{"compound": "Bi2 O2 Sr2 Te3", "space_group": "C2/m", "system": "(010) surface, 4.2 Å thick layer", "method": "HISS+SOC", "theoretical Eg [eV]": 2.1}
{"compound": "Hf3 Pb1", "space_group": "P63/mmc", "method": "DFT (PBEsol)", "DOS within ~0.4 eV of EF [states/eV per atom]": 0.879}
{"compound": "Hf1 N1 Zr1", "space_group": "P3m1", "method": "sX-LDA", "theoretical Eg [eV]": 0.0}
{"compound": "Co3 Fe1", "space_group": "I4/mmm", "system": "neutral O interstitial, calculated in a cell of 32 atoms", "method": "BEEF-vdW", "remark": "doubtful", "total spin moment per cell [μ_B]": 57.68}
{"compound": "Mn1 Sn2 Y6", "space_group": "P-62m", "system": "(10-10) surface, 7.0 Å thick layer", "method": "hybrid DFT (HSE06)", "theoretical Eg [eV]": 0.0}
{"compound": "Cu1 In2 S2 Se2", "space_group": "C2", "system": "substitutional Br on the Se site, site fraction 1/10", "method": "N12", "DOS within ~0.4 eV of EF [states/eV per atom]": 0.612}
{"compound": "Ca1 Sc1 Se2", "space_group": "R-3m", "system": "(10-10) surface, 5.7 Å thick layer", "method": "SOGGA", "remark": "doubtful: it includes the strain energy of another functional's geometry", "surface formation energy [J/m2]": 1.1}
{"compound": "Cl1 I2 In1 Pb1", "space_group": "Cmcm", "system": "2D slab, 2L", "method": "r2SCAN+rVV10", "cleaving energy [J/m2]": 0.4}
{"compound": "K1 O8 S2 V1", "space_group": "C2/m", "system": "neutral Cu interstitial, calculated in a cell of 36 atoms", "method": "DFT (r2SCAN)", "maximum change in position of a host atom [Å]": 0.561}
{"compound": "Ba3Pd2Ag7", "space_group": "R-3m", "method": "DFT (PBEsol)", "remark": "without LO-TO splitting", "maximum zone-center phonon frequency (no LO-TO splitting) [1/cm]": 189}
{"compound": "Nb1 Rh5", "space_group": "Cmmm", "method": "PET-OMAD-S (machine-learned potential)", "average volume per atom [Å3/atom]": 14}
{"compound": "C4 Hf4 Zr1", "space_group": "I4/m", "system": "substitutional P on the C site, site fraction 1/16", "method": "r2SCAN+SOC", "remark": "doubtful: it includes the strain energy of another functional's geometry", "ΔE_sub [eV]": 0.5}
{"compound": "Ba1 Ga1 H1 Sn1", "space_group": "P3m1", "system": "substitutional Bi on the Sn site, site fraction 1/9", "method": "DFT (PBEsol)", "remark": "doubtful", "ΔE_sub [eV]": 0.2}
{"compound": "Hf5 N5 Zr1", "space_group": "C2/m", "system": "neutral Hf vacancy (site 3 of 3), calculated in a cell of 33 atoms", "method": "hybrid DFT (HSE06)", "DOS within ~0.4 eV of EF [states/eV per atom]": 0.291}
{"compound": "SrSnS3", "space_group": "Cmcm", "method": "CAM-B3LYP", "theoretical largest Eg near the Fermi energy [eV]": 3.704, "theoretical HOMO-LUMO gap [eV]": 3.704}
{"compound": "Cs2 K2 O4 Os1", "space_group": "C2/m", "system": "substitutional In on the Os site, site fraction 1/4", "method": "M08-SO", "remark": "doubtful", "theoretical largest Eg near the Fermi energy [eV]": 2.980, "theoretical HOMO-LUMO gap [eV]": 2.980}
{"compound": "Fe1 Hf2 In1", "space_group": "P4/mmm", "system": "(110) surface, 10.7 Å thick layer", "method": "mBEEF", "DOS within ~0.2 eV of EF [states/eV per atom]": 0.692}
{"compound": "ZrTiCSe", "space_group": "P63mc", "method": "DFT (r2SCAN)", "DOS within ~0.4 eV of EF [states/eV per atom]": 0.282}
{"compound": "CsGeO6I", "space_group": "P312", "system": "neutral H interstitial, 27-atom cell, from the pure elements", "method": "DFT (PBEsol)", "energy of formation [eV]": -0.3}
{"compound": "C3 Mo2 W4", "space_group": "Cm", "system": "(010) surface, 18.0 Å thick layer", "method": "hybrid DFT (HSE06)", "theoretical Eg [eV]": 0.0}
{"compound": "Al1 Mg2 Na1 S4", "space_group": "I-42m", "system": "(100) surface, 12.0 Å thick layer", "method": "HISS", "remark": "doubtful: it includes the strain energy of another functional's geometry", "surface formation energy [J/m2]": 0.8}
{"compound": "Ru1 V1", "system": "(110) slab, thickness: approx. 13 Å", "method": "HISS", "work function φ [eV]": 4.8}
{"compound": "SbAsTe3", "space_group": "Pnma", "system": "Pb substituting for As, 1 in 8", "method": "r2SCAN+rVV10", "theoretical largest Eg near the Fermi energy [eV]": 0.364, "theoretical HOMO-LUMO gap [eV]": 0.000}
{"compound": "Ta1 Ti1 W2", "space_group": "F-43m", "system": "(110) surface, 4.5 Å thick layer", "method": "AM05", "work function φ [eV]": 4.0}
{"compound": "Al2 Hf1 Ti1", "space_group": "P4/mmm", "system": "substitutional Na on the Hf site, site fraction 1/8", "method": "PET-OMat-S (machine-learned potential)", "ΔE_sub [eV]": 1.9}
{"compound": "Ag4 Ga3 In1 Zn4", "space_group": "P3m1", "method": "DFT (r2SCAN)", "DOS within ~0.4 eV of EF [states/eV per atom]": 0.322, "maximum phonon frequency at Γ (simulation cell) [1/cm]": 186.5}
{"compound": "Cu1 In2 Ni2", "system": "(11-20) slab, ca. 8 Å thick, in the ordered crystal's own setting, outermost In sites occupied by Al", "method": "hybrid DFT (HSE06)", "work function φ [eV]": 4.4}
{"compound": "Ge1 Hf1 O8 Si1 Zr1", "space_group": "I-4m2", "method": "hybrid DFT (HSE06)", "G_VRH [GPa]": 102.5, "Hill-averaged Young's modulus [GPa]": 267.3, "C11 [GPa]": 407.7, "C12 [GPa]": 77.91, "C13 [GPa]": 152.9, "C33 [GPa]": 483.9}
{"compound": "Ag4 Cu1", "space_group": "C2/m", "system": "neutral N interstitial, in the copper-rich limit, using a cell of 30 atoms", "method": "hybrid DFT (HSE06)", "remark": "doubtful: it includes the strain energy of another functional's geometry", "energy of formation [eV]": 3.1}
{"compound": "Cu6 La1 Ni6", "space_group": "C2/m", "system": "substitutional Au on the Ni site (12-fold site), site fraction 1/12", "method": "AM05", "remark": "doubtful: it includes the strain energy of another functional's geometry", "ΔE_sub [eV]": -0.1}
{"compound": "Ba2 Bi2 Sn1", "space_group": "P4/mbm", "system": "neutral H interstitial, 30 atoms per supercell, pure elements as reference", "method": "hybrid DFT (HSE06)", "remark": "doubtful: it includes the strain energy of another functional's geometry", "energy of formation [eV]": 0.4}
{"compound": "As1 Pt5 Zn1", "space_group": "P4/mmm", "system": "neutral interstitial Pt, calculated in a cell of 28 atoms", "method": "DFT (PBEsol)", "DOS within ~0.4 eV of EF [states/eV per atom]": 0.520}